With ωB97X-D3(BJ), we obtain for Ni(acac)2 + SiH2Cl2 → Ni(SiHCl2)(acac) + Hacac (gas-phase silylation) (Hacac: acetylacetone (enol), acac: acetylacetonate) (remark: a ground state's spin is unsure; an atom bridges the metal and another atom in the product) a newly formed Ni–Si bond distance in product 1 of 2.15 angstrom, a Mayer bond order (MBO) of the newly formed Ni–Si bond in the first product of 0.99 and a charge on Ni in the first product from Hirshfeld population analysis of 0.07 e.
With ωB97X-D3(BJ), we obtain for an intermediate of the gas-phase ligand exchange Ni(acac)2 + SiH3N(CH3)2 → Ni(N(CH3)2)(acac) + SiH3OC(CH3)(CHC(CH3)(O)) (triplet, with both the old and the new bonds; acac: acetylacetonate) an internuclear distance R(Ni–Si) of the additional bond between the two reactant fragments of 2.55 angstrom, a Ni-Si Mayer bond order (extra bond between the reactants) of 0.27, an internuclear distance R(Ni–H) of the additional bond between the two reactant fragments of 1.68 angstrom, a Ni-H Mayer bond order (extra bond between the reactants) of 0.46, a Hirshfeld charge of the first reactant fragment of 0.13 e and a summed atomic spin populations Σρ_spin of the reactant 1 fragment of 1.80.